First-principles data

compound  space group  system  method  remark  result  experimental value
In2Al4N5Sb  P3m1  -  LDA  -  D(E) averaged from about 0.4 eV below to about 0.4 eV above E$_F$ 0.117 states/eV per atom  -
orthorhombic Co$_2$NiSi$_6$  Immm  at 20 gigapascals  PBE  -  volume 11.8 Å3/atom  -
trigonal Si$_3$CSn$_2$  P3m1  +4.5% biaxial strain parallel to (0001)  r2SCAN  -  unit-cell edge length a 4.053 Å; lattice constant c 9.493 Å; ρ$_{calc}$ 4.103 g/cc; avg. NN distance r$_{NN}$ 2.241 Å; smallest first-neighbour distance of carbon 1.894 Å; longest C–neighbour distance in the first coordination sphere 1.894 Å  -
hexagonal VPbS$_2$  P6$_3$/mmc  -  r2SCAN  -  ρ$_{calc}$ 6.628 g/cc; avg. NN distance r$_{NN}$ 2.504 Å; unit-cell edge length a 3.277 Å; lattice constant c 17.36 Å; mean distance d$_{avg}$ of the 6 nearest atoms from the V site 2.365 Å  -
anatase-type zirconium oxide  I4$_1$/amd  -  PBEsol  without LO-TO splitting  ω$_{max}$(Γ) 616 cm⁻¹  ZrO2 (monoclinic, P21/c): highest zone-centre phonon = 757 cm⁻¹ (highest Raman-active mode, Raman spectroscopy)
monoclinic TiNb$_5$C$_3$N$_3$  Cm  -1.6% biaxial strain parallel to (010)  r2SCAN  -  D(E) averaged from about 0.4 eV below to about 0.4 eV above E$_F$ 0.366 states/eV per atom  -
SrTiO2Se  Pmm2  at 7.5 GPa  LDA  -  volume 15.2 Å3/atom  -
InGa3P3As  Cm  -1% biaxial strain in the (001) plane  PBEsol  -  harmonic average of the effective mass of holes over crystal directions 0.157 m_0; strain energy E$_s$ 2.049 meV per atom; direction-averaged in-plane stress σ$_{ip}$ (positive for tension) -1.419 GPa  -
orthorhombic ScTaO$_4$ (scandium tantalate)  Cmmm  -1.6% biaxial strain parallel to (001)  PBEsol  -  theoretical energy gap 2.58 eV  -
tetragonal MgAlCH  P4/mmm  under uniaxial strain of +0.75% in the [110] direction  PBE+D3  -  volume 9.9 Å3/atom  -
monoclinic Hf$_2$TiCrN$_4$  P2/m  +3% biaxial strain parallel to (100)  PBE  -  longest Hf–neighbour distance in the first coordination sphere 2.249 Å; ε$_{zz}$ (z normal to the (100) plane) -2.011 %  -
trigonal MgCd$_2$HgS$_4$  P3m1  -  r2SCAN  -  harmonic average of the effective mass of holes over crystal directions 0.371 m_0  -
rhombohedral MgAl$_2$As$_2$  R-3m  -  PBE+D3(BJ)  -  enthalpy of formation -0.31 eV/atom  -
HfW4C5  P-6m2  -  LDA  -  D(E) averaged from about 0.2 eV below to about 0.2 eV above E$_F$ 0.364 states/eV per atom  -
rhombohedral Ba$_2$LaTaO$_6$  R-3  -  PBE  -  unit-cell edge length a 6.199 Å; lattice constant c 14.94 Å; ρ$_{calc}$ 6.917 g/cc; avg. NN distance r$_{NN}$ 2.205 Å; smallest first-neighbour distance of oxygen 2.021 Å; longest O–neighbour distance in the first coordination sphere 2.021 Å  -
CaSc2ZrO6  P21/c  -  PBE  doubtful: it includes the strain energy of another functional's geometry  enthalpy of formation -3.22 eV/atom  -
cubic MgW$_2$  Fd-3m  -  r2SCAN  -  volume 18.0 Å3/atom  -
SnSi3O8  C2  -1.5% biaxial strain in the (001) plane  MACE-MPA-0 (machine-learned potential)  -  volume 16.6 Å3/atom  -
rhombohedral NaAgClBr  R3m  +1.5% biaxial strain parallel to (0001)  PET-OMat-S (machine-learned potential)  -  strain energy E$_s$ 1.373 meV per atom; direction-averaged in-plane stress σ$_{ip}$ (positive for tension) 0.588 GPa  -
tetragonal HfSnS$_4$  P-4m2  -  PET-OMat-S (machine-learned potential)  -  enthalpy of formation -0.75 eV/atom  -
Co2NiSn2S2  C2/m  -  PBE  -  D(E) averaged from about 0.2 eV below to about 0.2 eV above E$_F$ 0.862 states/eV per atom  -
rhombohedral HfZrC$_2$  R-3m  -  optB88-vdW  doubtful: it includes the strain energy of another functional's geometry  enthalpy of formation -1.05 eV/atom  -
monoclinic WSTe  Pm  +2% biaxial strain parallel to (001)  rev-vdW-DF2  -  unit-cell edge length a 5.881 Å; cell length b 3.414 Å; lattice constant c 13.49 Å; ρ$_{calc}$ 8.424 g/cc; avg. NN distance r$_{NN}$ 2.534 Å; smallest first-neighbour distance of tellurium 2.719 Å  -
AlB2-type titanium diboride  P6/mmm  -2% biaxial strain parallel to (11-20)  PBEsol  -  unit-cell edge length a 2.978 Å; lattice constant c 3.123 Å; ρ$_{calc}$ 4.751 g/cc; avg. NN distance r$_{NN}$ 1.913 Å; smallest first-neighbour distance of titanium 2.312 Å; longest Ti–neighbour distance in the first coordination sphere 2.340 Å  unstrained TiB2 (P6/mmm): density = 4.48 g/cm³ (fiber); unstrained TiB2 (hexagonal, P6/mmm): a = 3.03, c = 3.22 Å